compound & theory & remark & valence band discontinuity ΔE$_v$ (positive if higher in the film) [eV] & conduction band discontinuity ΔE$_c$ (positive if higher in the film) [eV] \\
\hline
cubic ZnTe(110)/orthorhombic BaCl$_2$(100) stack & r2SCAN+rVV10 with HSE06 band edges & - & 3.48 & -0.739 \\
trigonal La$_2$O$_3$(01$\bar{1}$1)/rhombohedral NaErS$_2$(0001) stack, lattice match 2 & r2SCAN+rVV10 with HSE06 band edges & 4f levels left out & -1.94 & 0.201 \\
orthorhombic AlGaN$_2$(100) [wurtzite (11-20)]/M-GdNbO$_4$(010) stack & r2SCAN+rVV10 with HSE06 band edges & 4f levels left out & 1.28 & 0.487 \\
cubic GaAs(110)/orthorhombic CaZrO$_3$(100) stack & r2SCAN+rVV10 with HSE06 band edges & - & 3.58 & -0.745 \\
P-3m1 SrZn2P2(10-11) on I4/mmm Ba2ZnN2(001), fit 2 & r2SCAN+rVV10 with HSE06 band edges & - & 0.424 & 0.686 \\
hexagonal MoTe$_2$(0001)/cubic Rb$_2$SnCl$_6$(111) stack & r2SCAN+rVV10 with HSE06 band edges & - & 2.71 & 0.139 \\
cubic MgS(100)/cubic LaN(100) stack, lattice match 2 & r2SCAN+rVV10 with HSE06 band edges & - & -1.50 & 1.69 \\
trigonal BiPO$_4$(0001)/hexagonal MoSe$_2$(0001) stack & r2SCAN+rVV10 with HSE06 band edges & - & -1.95 & 1.74 \\